Calculated properties

| Compound | Symmetry | Theory | Result |
|---|---|---|---|
| tetragonal Rh$_3$Si | I$\bar{4}$ | r2SCAN meta-GGA | formation energy -0.5 eV atom⁻¹ |
| cubic CoBe$_3$ | Fm$\bar{3}$m | r2SCAN meta-GGA | formation energy -0.1 eV atom⁻¹ |
| orthorhombic Tl$_3$MnO$_6$ | Ibca | r2SCAN+U+rVV10 | shear elastic modulus 39 GPa; E 108 GPa |
| Ba3Mo2As4 | Pnma | r2SCAN meta-GGA | net magnetization 0.0 μ_B/atom |
| trigonal Ge$_5$Te$_3$ | P$\bar{3}$m1 | r2SCAN+rVV10 | calculated density 5.81 g/cm³; energy relative to competing phases 72 meV per atom; crystal binding energy relative to isolated atoms 3.46 eV atom⁻¹; DOS(E$_F$) 0.33 per eV per atom |
| Al2Se3 | R-3c | r2SCAN meta-GGA | compression modulus 83 GPa |
| rhombohedral Cs$_4$(CN)Br$_3$ | R3m | diffusion Monte Carlo on cohesion (with LDA's fixed nodes, against r2SCAN) | cohesive energy correction ΔE$_{coh}$ from diffusion quantum Monte Carlo 0.07 eV atom⁻¹ |
| orthorhombic Y$_2$ReC$_2$ | Pnma | r2SCAN meta-GGA | compression modulus 127 GPa |